First-principles data

With PET-OMat-S (machine-learned potential), we obtain for zinc-blende SnGe a volume of 30.0 Å³ per atom.

Calculations on SrCaIrAuIn4 (P1) (-1% biaxial strain in the (001) plane) with DFT (r2SCAN) yield a volume of 23.7 Å³ per atom.

With DFT (PBEsol), we obtain for MnCo2Pb (Fm-3m) (-0.75% uniaxial strain along [001]) a volume of 13.5 Å³ per atom.

With hybrid DFT (HSE06), we obtain for spinel nickel orthogermanate (at 2.5 GPa) a volume of 9.8 Å³ per atom.

With DFT (PBEsol), we obtain for Ni5AgCu4In2 (Cm) a volume of 12.7 Å³ per atom.

With hybrid DFT (HSE06), we obtain for Mg2NbN3 (C2/c) a volume of 12.2 Å³ per atom.

Calculations on BeCu2I4 (I-42m) with MS0 yield a volume of 29.4 Å³ per atom.

Calculations on Fe3CoNi8 (Cmmm) (+1% biaxial strain in the (001) plane) with hybrid DFT (HSE06) yield a volume of 11.3 Å³ per atom.